DFT results

(-111) surface of β-ZrF<sub>4</sub>, reaction Zr* + 4 F* + 3 H(Me2amd)(g) → Zr vacancy + ZrF(Me2amd)3(g) + 3 HF(g) (Me2amd = N,N'-dimethylacetamidinate) at a top Zr atom (originally bonded to 6 F), 1.80 nm^2 surface supercell; r2SCAN+rVV10 (remark: this method missed its lab check on which materials etch); overall reaction energy, normalised to the number of atoms removed: 4.16 eV
α-alumina [R-3c, No. 167], Zn-for-Al substitution neighboring interstitial H, lowest-energy configuration for each charge state; HSE06 (remark: not checked against measurements); (+2/+1) level relative to the valence band maximum: 0.37 eV; d(E<sub>T</sub> − E<sub>V</sub>)/dp, +2/+1 level: -15 meV/GPa; linear pressure coefficient of E<sub>CBM</sub> − ε(+2/+1): 66 meV/GPa
wurtzite aluminum nitride, Sc-for-Al substitution neighboring a Zr-for-Al substitution, charge 0, spin 1/2, about C1 symmetry, nucleus: Al with 4 N at 1.86 to 1.91 Å, 3.08 Å from the atom with the most spin; DD-PBE0 on HSE06 geometries (remark: the isotropic part lacks core polarization); a<sub>iso</sub>(²⁷Al): -2.70 MHz; b(²⁷Al) = (A<sub>∥</sub> − A<sub>iso</sub>)/2: 4.02 MHz
4H-silicon carbide [P6<sub>3</sub>mc, No. 186], Be-for-Si substitution neighboring a Mg-for-Si substitution, 4H polytype, charge 0, spin 1, on the hexagonal site of Si and the hexagonal site of Si, about C1 symmetry, nucleus: Si with 4 C at 1.84 to 1.90 Å, 1.87 Å from the atom with the most spin; PBEsol on HSE06 geometries (remark: may be spin-contaminated); atomic spin population (Voronoi partitioning): 0.013 electrons
rutile (titanium dioxide), Pd-for-Ti substitution, total magnetic moment 1 μB for q = +1 and 0 μB for q = 0; HSE06 (remark: the same atoms are lower as another defect; depends on the cell's size; from an extrapolated curve; such values missed their lab check); E<sub>rel</sub> (q = +1, from the q = 0 geometry): 1.01 eV; Huang–Rhys factor in charge state +1, starting from the geometry of charge state 0: 29
In<sub>2</sub>O<sub>3</sub> (amorphous), O atom (bonded to 3 In; 2.69 Å from the defect) at an O vacancy holding one H (charge +1; as H on metal; the missing O was bonded to 4 In; nearest metals In at 2.2 Å, In at 2.3 Å, In at 2.3 Å, In at 2.6 Å and In at 3.9 Å); r2SCAN (remark: such values missed their lab check; a learned potential made the glass); ¹⁷O NMR quadrupolar coupling parameter C_Q: -2.55 MHz; EFG asymmetry parameter η: 0.56
B migration toward the Si-terminated (10-12) face of NbSi<sub>2</sub> from below, boron at 1.0 atoms per nm², moving from its lowest energy minimum at depths of 2.15 to 4.3 Å to its lowest at depths up to 2.15 Å; r2SCAN+rVV10 on rescaled rev-vdW-DF2 geometries (remark: not checked against measurements; the saddle leads to a state with a displaced host atom); overall energy barrier without zero-point correction: 1.41 eV
free sheet of graphene, recoil ejection of C from the surface, kick 25° from the outward normal at a random open azimuth to the C atom, which has 3 C-C bonds to the surface and is outermost, 3.91 nm² cell at 0 K; r2SCAN (remark: this method missed its lab check on differences between elements' cohesive energies); E<sub>removal</sub> (neutral C to infinite separation, unrelaxed): 15.37 eV
OH-terminated α-cristobalite SiO<sub>2</sub>(101), 4.9 single SiOH/nm², reaction Ni(CO)4 → Ni(CO)3* + CO (neutral ligand's displacement), periodic surface cell, 1.63 nm²; RPBE//r2SCAN+rVV10 (remark: not checked against measurements); activation barrier relative to the adsorbed state: 1.15 eV; E<sub>TS</sub> relative to separated reactants: 1.41 eV; E<sub>a</sub>,rev (from adsorbed products): 0.04 eV; overall barrier height, largest energy difference between any state and a later, higher one, counting desorption: 1.41 eV
amorphous gallium-zinc oxide (1:5 Ga:Zn), O atom (bonded to 2 Ga and 2 Zn; to 2 Ga and 1 Zn without the defect; 3.54 Å from the defect) at interstitial H (charge -1; as a hydroxyl; nearest metals Zn at 2.4 Å, Zn at 2.6 Å, Zn at 2.7 Å, Zn at 2.7 Å and Zn at 2.7 Å); HSE06 on r2SCAN geometries (remark: such values missed their lab check; a learned potential made the glass; metals trap two of the electrons, and in HSE06 such forms are almost never as stable as charge +1; includes a lasting rearrangement of the glass); ¹⁷O NMR quadrupolar coupling parameter C_Q: 3.56 MHz
reaction Rh(hfac)(CO)2* → Rh(CO)2* + hfac* on Rh(111) precovered with 11.4 Al per nm², 1.57 nm² cell, hfac: hexafluoroacetylacetonate; optB88-vdW//rev-vdW-DF2 (remark: the same calculation in rev-vdW-DF2 missed its lab check on clean surfaces' barriers; the layer has a lower arrangement that the search missed; the surface itself rearranges; the search may have missed a lower arrangement of the layer); saddle-point energy with respect to the gaseous reactant: -5.04 eV
hafnium carbide (HfC) [Fm-3m, No. 225], Cd dissolved, chemical potentials bounded by the elemental phases or spontaneous vacancy formation, competing compounds not considered; optB86b-vdW on r2SCAN geometries (remark: the same calculation in r2SCAN missed its lab check); Q (V_C mechanism, equilibrium, Hf-rich, from the most stable site): 3.64 eV; equilibrium E<sub>a</sub> for C-vacancy-assisted diffusion from the ground-state site, C-rich: 5.81 eV
wurtzite InN [P63mc], V on In's site, charge +2, no free-carrier scattering, 1e20 defects/cm³; r2SCAN + T-matrix and Boltzmann transport (remark: this method missed its lab check on dopants that give free carriers; the defect's scattering is probably a little low; the change in the bonds probably reaches beyond the atoms calculated); κ<sub>L</sub> (⊥ c, 300 K): 57.2 W/m·K; lattice thermal conductivity along the c axis at room temperature: 60.9 W/m·K
W on the Al site at the coincidence interface between RuAl(110) and Ta-terminated TaN(0001) in the WC structure, one solute atom per 1.51 nm², with TaN strained 1.6% and -0.5% to fit a 6:10 surface-cell match at 24.7° rotation; r2SCAN (remark: not checked against measurements; an idealized interface, with no sites tried inside the TaN; its electronic state is unsure; the host has moments that may be an artifact; the conductor would break within itself first); bulk-to-free-surface segregation energy of a substitutional solute, bulk RuAl to RuAl fracture surface (negative ⇒ segregation favoured): -0.12 eV
single N atom on free-standing monolayer 1H-WS<sub>2</sub> with two S vacancies, one per face, as close together as possible; r2SCAN+rVV10 (remark: r2SCAN+rVV10 missed the one such barrier measured; bonds of the sheet break open; only between two bound sites, not for getting free; leaving the opening costs more); energy barrier for passing through the sheet from the landing site: 0.35 eV
cubic boron arsenide, interstitial H, total magnetic moment 0 μB for q = +1 and 1 μB for q = 0; DD-r2SCAN + one-dimensional multiphonon theory with HSE06 coupling (remark: from an extrapolated curve; other routes probably dominate; such values missed their lab check badly, and real capture can be far faster); direct NMP electron capture cross section, 300 K, charge state +1: 6.3e-23 cm²
amorphous In-Ga-Zn oxide (In:Ga:Zn = 1:4:1), O atom (bonded to 2 Ga and 1 Zn at 1.81 to 1.95 Å), defect-free, quenched sample 8; LAK on r2SCAN geometries (remark: such values missed their lab check; a learned potential made the glass); ¹⁷O NMR quadrupolar coupling parameter C_Q: 3.61 MHz
(01-12) surface of α-AlF<sub>3</sub> at its hexacoordinate site, reaction Al* + F* + HCOOH(g) → Al(HCOO)* + HF(g) at a top Al atom (originally bonded to 6 F), 1.92 nm^2 surface supercell; ωB97M-V//r2SCAN+rVV10 (remark: not checked against measurements); ligand-uptake reaction energy: -1.13 eV
monoclinic hafnium oxide, Si-for-Hf substitution neighboring interstitial Cu, charge 0, spin 1/2, about C1 symmetry, nucleus: Cu with 5 O at 2.02 to 2.23 Å, 1 Si at 2.16 Å and 2 Hf at 2.71 to 2.81 Å, part of the defect and with the most spin; HSE06 (remark: transition-metal guests' couplings missed their lab check; much of the isotropic part may be the PAW potential's error; the orbital term is left out, and may be large); principal value of A(⁶³Cu) closest to zero: 186 MHz; ⁶³Cu hyperfine A-tensor eigenvalue with the second-largest absolute value: 313 MHz; principal copper-63 hyperfine component of greatest magnitude: 767 MHz; core-shell contribution to the ⁶³Cu isotropic HFCC: -71.8 MHz
SiIOC(CH<sub>3</sub>)(CHC(CH<sub>3</sub>)(O))* → acac* + SiI* step on ScSi(010) (Sc/Si termination, axes c < a < b), acac: acetylacetonate; optB88-vdW//rev-vdW-DF2 (remark: the same calculation in rev-vdW-DF2 missed its lab check; close to its periodic image, so may depend on the cell's size; the path may rise further; the barrier may be far too high, as the path may not begin at the reactant's lowest pose; only an estimate, as no saddle converged; further bonds break past the saddle); activation barrier relative to the adsorbed reactant: 0.89 eV
zirconium disilicide (ZrSi<sub>2</sub>) [Cmcm, No. 63], interstitial Cl, energetically most favorable site, gaseous Cl<sub>2</sub> as the Cl reservoir; r2SCAN+rVV10 on rescaled r2SCAN geometries (remark: not checked against measurements); E<sub>sol</sub> (no ZPE): 3.71 eV; solution energy E<sub>sol</sub> with r²SCAN ZPE: 3.73 eV
amorphous indium-zinc oxide (5:1 In:Zn), In atom (neighbours O at 2.07, 2.10, 2.12, 2.14 and 2.19 Å; nearest metal In at 3.14 Å; 2.56 Å from the defect) at interstitial H (charge +1; as a hydroxyl; nearest metals Zn at 2.5 Å, In at 2.6 Å, In at 2.6 Å, In at 3.0 Å and Zn at 3.2 Å); LAK ΔSCF on r2SCAN geometries (remark: not checked against measurements; a learned potential made the glass; without the cell's charged background, about 0.2 eV higher per unit of positive charge); In 3d BE shift vs. mean In BE of the defect-free film: 0.18 eV
Ga<sub>2</sub>O<sub>3</sub> (amorphous), Ga atom (bonded to 5 O at 1.91 to 2.03 Å), defect-free, melt-quenched sample 6; LAK on r2SCAN geometries (remark: such values missed their lab check; a learned potential made the glass); ⁷¹Ga quadrupolar coupling constant C_Q: 16.3 MHz
VSi2 [P6222], free-standing 0.74 nm thick (10-11) film, 16 atomic layers, both faces Si-terminated and cut 0.60 Å above the next Si layer; RPBE on rescaled r2SCAN geometries (remark: this method missed its lab check on elements' work functions); Φ: 4.89 eV
amorphous indium-zinc oxide (1:2 In:Zn), O atom (bonded to 2 In and 2 Zn at 1.98 to 2.24 Å), defect-free, melt-quenched sample 7; LAK on r2SCAN geometries (remark: such values missed their lab check; a learned potential made the glass); ¹⁷O NMR quadrupolar coupling parameter C_Q: -2.95 MHz
Cl loss from adsorbed Al(CH<sub>3</sub>)<sub>2</sub>Cl to give Al(CH<sub>3</sub>)<sub>2</sub>* and Cl* on the Al/Co termination of CoAl(110) after preadsorption of 3.3 PF<sub>3</sub>/nm², cell cross-section 0.91 nm^2; harmonic transition-state theory on RPBE//rev-vdW-DF2 (remark: an adsorbate has partly split; the saddle is mainly another motion than the bond's breaking; may be too fast, as any rise to the separated fragments isn't counted; the reactant is unbound in this method, so this means little); lg(k<sub>fwd</sub>/s⁻¹) at 200 °C: 12.6; lg(k<sub>fwd</sub>/s⁻¹) at 300 °C: 12.6; lg(k<sub>fwd</sub>/s⁻¹) at 400 °C: 12.5
bare monoclinic ZrO2(001), surface Zr atom (bonded to 6 O; 0.9 Å below the adsorbate-free surface's top heavy atom) beside reacted EtOH (split into C2H5O (on Zr) and H (on O)), coverage 0.93 per nm²; HSE06 ΔSCF on r2SCAN+rVV10 geometries (remark: its lab check passed, but had no case like this; the surface is metastable, as it has a lower form; its calibration, in a metal, may not carry over; other products may be lower; less sure for a transition metal in a compound); Zr 3d5/2 binding energy (referenced to the vacuum level of the adsorbate-free surface, calibrated to one measured line): 187.39 eV
amorphous indium-gallium oxide (1:5 In:Ga), Ga atom (bonded to 4 O; 3.46 Å from the defect) at interstitial H (charge +1; as a hydroxyl; nearest metals Ga at 2.4 Å, Ga at 2.5 Å, Ga at 2.6 Å, Ga at 3.0 Å and Ga at 3.4 Å); HSE06 on r2SCAN geometries (remark: such values missed their lab check; a learned potential made the glass); ⁷¹Ga quadrupolar coupling constant C_Q: 15.4 MHz
cleavage of the Zn–Te bond by HF in water for the Zn(OH)(H<sub>2</sub>O)<sub>2</sub>-TeH cluster model of ZnTe, pathway with the entering group first bound to the metal, at 1 M etchant with 3 more explicit waters; LC-ωPBE-D3(BJ)/SMD//B3LYP-D4 (remark: this method missed its lab check; a structure keeps a stray imaginary mode; the metal has fewer neighbors than in many solids, so may react far more easily than its film; the metal may hold too few waters; ωB97M-V's barriers on metals are below measured ones); free energy of activation ΔG<sub>act</sub> (25 °C, max. rise from reactants or any prior minimum): 52.0 kJ mol⁻¹; log10 of the Eyring rate constant per bond (s⁻¹) at 25 °C and 1 M etchant: 3.7
tungsten disulfide (WS<sub>2</sub>) [P6<sub>3</sub>/mmc, No. 194], 2H polytype, [10-10] uniaxial tension, all other stress components zero; r2SCAN+rVV10; shortest W–S bond length at peak stress among bonds present in the unstrained crystal: 2.39 Å; length of the longest original W–S bond at the stress maximum: 2.74 Å
(111) surface of β-PbF<sub>2</sub>, reaction Pb* + 2 F* + SiBr4(g) → Pb vacancy + PbFBr(g) + SiFBr3(g) at a top Pb atom (originally bonded to 7 F), 1.35 nm^2 surface supercell; rev-vdW-DF2//r2SCAN+rVV10 (remark: r2SCAN+rVV10 missed its lab check on which materials etch; may include a rearrangement of the surface; the vacancy's form may be peculiar to r2SCAN+rVV10); overall reaction energy, normalised to the number of atoms removed: 2.29 eV
Al(CH<sub>3</sub>)<sub>2</sub>Cl on Al-terminated Al<sub>3</sub>Ti(110) with 8.6 Br atoms per nm² preadsorbed, cell cross-section 1.4 nm^2; optB88-vdW//rev-vdW-DF2 (remark: the same calculation in rev-vdW-DF2 missed its lab check on clean surfaces; the surface itself rearranges; the layer rearranges into a lower form than its reference; may include a further rebuilding of the surface); chemisorption or physisorption energy (negative if bound): -0.40 eV